Formula; Symmetry; System; Theory; Electron affinity [eV]
In3GaAlSb5; Imm2; (100) surface, 9.0 Å film; HISS; 3.8
LuFrS2(11-20) surface; R-3m, #166; 7.9 Å film; HSE06; 1.6
HgScRbBr6(11-20) surface; P312, #149; 10.6 Å film; HSEsol; 4.4
MoSSe; Pnnm, #58; free-standing 2D crystal, 2 layers; r²SCAN+D3(BJ); 4.1